Calculated properties

With transition-state theory on optB88-vdW//r²SCAN+rVV10, we obtain for the reaction O-H* + SiH4 → O-SiH3* + H2 on amorphous SiO2 with 4.1×10¹⁴ OH/cm² (lateral cell area 1.45 nm², under 10 Pa of gas) (remark: r2SCAN+rVV10 missed its lab check on sticking probabilities; one patch of a glass that a learned potential made; the slab has a lower form) an Arrhenius activation energy at 250 °C, relative to the adsorbed state of 1.38 eV, a lg(k/s⁻¹) for the reaction starting from the adsorbed state, 250 °C of -2.5, a common logarithm of the rate coefficient for the reverse process (per second) at 250 °C of -11.8 and a base-10 logarithm of the reactive sticking coefficient, 250 °C of -13.6.